First-principles data

r2SCAN meta-GGA gives a (101) slab of Co-Ir compound Co₄Ir (I4/m, tetragonal) a specific surface energy of 2.45 J/m².
r2SCAN meta-GGA predicts that Au5Cd8 (I-43m) has a formation energy of -0.16 eV atom⁻¹.